[r²SCAN on r²SCAN+rVV10 geometries] slab model of the orthorhombic Pca21 ZrO2 (001) surface (free-standing, 6 cation layers), polar axis c, with 1 × (F⁻ added on the positive face and H⁺ added on the negative face) per 27 Å² cell (remark: not checked against measurements; rough, as the bare film leaves this phase): energy change from the bare film (per pair of charges put on the faces, taking up HF, negative if favorable) = -1.538 eV
[r²SCAN+rVV10] t-HfO2 (112) slab in vacuum (P42/nmc, 8 cation layers), indexed on a 3.6 × 3.6 × 5.2 Å cell, with 5 H2O taken up on each face per 36 Å² cell (remark: this method missed its lab check; the film left that phase as it relaxed, and what it became depends on the search): energy change from the bare film (per H2O taken up, negative if favorable) = -1.510 eV
[LDA on r²SCAN+rVV10 geometries] a free-standing (100) film of 8 cation layers cut from tetragonal (P42/nmc) Hf0.5Zr0.5O2, indexed on a 3.6 × 3.6 × 5.2 Å cell, Hf and Zr in alternate planes, with 1 × (O replaced by 2 F) on each face per 37 Å² cell (remark: not checked against measurements; it may have no barrier to the lower form; rough, as the bare film leaves this phase; only metastable): energy change from the bare film (per O replaced by 2 F, taking up HF and giving off H2O, negative if favorable) = -2.464 eV